MoCl$_5$ on Si(100)-(2×1) with each dimer atom capped by a single Cl, adsorbed as the whole molecule, 0.85 per square nanometre by r2SCAN+rVV10 => net Bader charge of the adsorbate -0.01 e, VL shift upon adsorption 0.19 eV, absolute value of the Hirshfeld magnetic moment on the adsorbate 1.00 Bohr magnetons
PH_ads on iridium (111) by rev-vdW-DF2 => net Bader charge of the adsorbate 0.25 e, ΔWF on adsorption, 1.03 nm² per adsorbate -0.46 eV, largest harmonic frequency of the adsorbed species 2263 cm⁻¹
RuO$_4$ on the hydroxylated (0001) surface of hexagonal La$_2$O$_3$ carrying 10.0 OH groups per nm², adsorbed as the whole molecule, 0.83 per square nanometre by r2SCAN+rVV10 (remark: one of several forms of this termination; the surface is metastable, as it has a lower form) => net Bader charge of the adsorbate -0.92 e, VL shift upon adsorption 1.04 eV, absolute value of the Hirshfeld magnetic moment on the adsorbate 0.98 Bohr magnetons
SiI* on Si-terminated tetragonal MoSi$_2$(112) precovered with 7.3 Si*/nm², 1.24 nm² surface supercell by rev-vdW-DF2 (remark: the surface itself rearranges; the layer rearranges into a lower form than its reference; an adsorbed state may be short-lived; the search may have missed a lower arrangement of the layer) => net Bader charge of the adsorbate -0.01 e, adsorption-induced work function change 0.40 eV, largest harmonic frequency of the adsorbed species 295 cm⁻¹
CH$_2$N on Al/Rh-terminated RhAl(110) by rev-vdW-DF2 => net Bader charge of the adsorbate -0.88 e, ΔWF on adsorption, 1.01 nm² per adsorbate -0.33 eV, largest harmonic frequency of the adsorbed species 3052 cm⁻¹
CH$_3$CHCHC_ads on tungsten (110) by rev-vdW-DF2 => net Bader charge of the adsorbate -1.29 e, ΔWF on adsorption, 1.14 nm² per adsorbate -0.53 eV, largest harmonic frequency of the adsorbed species 3025 cm⁻¹
cyclo-C(CCH)CCHCHCH adsorption structure on Rh(211) by rev-vdW-DF2 => net Bader charge of the adsorbate -0.70 e, ΔWF on adsorption, 1.07 nm² per adsorbate -0.59 eV, largest harmonic frequency of the adsorbed species 3091 cm⁻¹
Si2H6 adsorbed on Si-terminated NiSi2(111) precovered with 3.3 acac per nm², 1.54 nm² cell, acac: acetylacetonate by rev-vdW-DF2 => net Bader charge of the adsorbate 0.00 e, adsorption-induced work function change 0.13 eV, largest harmonic frequency of the adsorbed species 2176 cm⁻¹
NiI on the Ni/Si-terminated NiSi(010) surface (b < a < c setting) by rev-vdW-DF2 => net Bader charge of the adsorbate -0.53 e, ΔWF on adsorption, 1.16 nm² per adsorbate -0.04 eV, largest harmonic frequency of the adsorbed species 266 cm⁻¹
GaN(0001) with three F for every four top Ga atoms and adsorbed SiH$_4$, adsorbed as the whole molecule, 0.95 per square nanometre by r2SCAN+rVV10 (remark: the slab has an unscreened polarization field; at best metastable, as a reacted form is lower in r2SCAN+rVV10; a bond of the surface opens) => net Bader charge of the adsorbate 0.18 e, VL shift upon adsorption -0.67 eV
SiCl$_4$/Ni(111), clean surface, adsorbed as the whole molecule, 1.20 per square nanometre by r2SCAN+rVV10 (remark: at best metastable, as a reacted form is lower in r2SCAN+rVV10) => net Bader charge of the adsorbate -0.04 e, work function change upon adsorption -0.63 eV, absolute value of the Hirshfeld magnetic moment on the adsorbate 0.03 Bohr magnetons
CO$_2$ on CO/Mo(110) at a precoverage of 7.1 CO/nm², 1.12 nm² surface supercell by rev-vdW-DF2 => net Bader charge of the adsorbate -1.23 e, adsorption-induced work function change 0.08 eV, largest harmonic frequency of the adsorbed species 1279 cm⁻¹
Mo(HN(CH3)2)(N(CH3)2)2N adsorbed on Mo/N-terminated β-Mo2N(001) by rev-vdW-DF2 => net Bader charge of the adsorbate -0.63 e, ΔWF on adsorption, 1.62 nm² per adsorbate -1.22 eV, largest harmonic frequency of the adsorbed species 3364 cm⁻¹
SiMe2Cl2 adsorbed on α-cristobalite SiO2(101) with 2.4 OSiMe3 and 2.4 OH per nm², coverage 0.61 per nm², intact by r2SCAN+rVV10 (remark: one of several forms of this termination) => net Bader charge of the adsorbate 0.00 e, VL shift upon adsorption 0.03 eV
[CH3][N]1[Si]2[N]([CH3])[C]12[CH3] adsorbed on Co(0001) by rev-vdW-DF2 => net Bader charge of the adsorbate 0.54 e, ΔWF on adsorption, 0.85 nm² per adsorbate -2.27 eV, largest harmonic frequency of the adsorbed species 3045 cm⁻¹
CH$_3$CHCH$_3$ adsorbed on the Al-terminated (110) surface of γ-TiAl by rev-vdW-DF2 => net Bader charge of the adsorbate -0.72 e, ΔWF on adsorption, 1.37 nm² per adsorbate 0.09 eV, largest harmonic frequency of the adsorbed species 2970 cm⁻¹
SiF2 adsorbed on bare monoclinic HfO2(-111), coverage 0.76 per nm², intact by r2SCAN+rVV10 (remark: a bond of the surface opens) => net Bader charge of the adsorbate 1.60 e, VL shift upon adsorption -0.02 eV
CHOH on Co/Si-terminated CoSi(100) by rev-vdW-DF2 => net Bader charge of the adsorbate -0.73 e, ΔWF on adsorption, 1.17 nm² per adsorbate -0.07 eV, largest harmonic frequency of the adsorbed species 3300 cm⁻¹
EtCOOH adsorbed on bare C54-TiSi2(001), adsorbed as the whole molecule, 0.64 per square nanometre by r2SCAN+rVV10 (remark: the thin slab distorts; the surface is metastable, as it has a lower form; a bond of the surface opens) => net Bader charge of the adsorbate -1.54 e, work function change upon adsorption -0.37 eV
ZrCl4 adsorbed on bare TiN(100), coverage 0.86 per nm², intact by r2SCAN+rVV10 => net Bader charge of the adsorbate -0.73 e, work function change upon adsorption 0.97 eV
AlMeCl2 adsorbed on bare cubic TaN(100), distorted, coverage 0.65 per nm², intact by r2SCAN+rVV10 (remark: the thin slab distorts; the surface is metastable, as it has a lower form) => net Bader charge of the adsorbate 0.06 e, work function change upon adsorption 0.13 eV
enol tautomer of acetylacetone adsorbed on bare Cu(111), adsorbed as the whole molecule, 1.14 per square nanometre by r2SCAN+rVV10 => net Bader charge of the adsorbate -0.07 e, work function change upon adsorption -1.22 eV
O$_2$ over Ru(0001) partly covered by a (2×2) O adlayer of one-quarter monolayer in hcp threefold hollows, adsorbed as the whole molecule, 0.99 per square nanometre by r2SCAN+rVV10 (remark: at best metastable, as a reacted form is lower in r2SCAN+rVV10) => net Bader charge of the adsorbate -0.87 e, work function change upon adsorption 0.35 eV, absolute value of the Hirshfeld magnetic moment on the adsorbate 0.00 Bohr magnetons
CH$_3$N(CH)CCHN(CH$_2$)CH$_2$ adsorbed at the Ni-terminated (100) face of δ-Ni$_2$Si, with axes b < a < c by rev-vdW-DF2 => net Bader charge of the adsorbate -0.65 e, ΔWF on adsorption, 1.05 nm² per adsorbate -1.20 eV, largest harmonic frequency of the adsorbed species 3058 cm⁻¹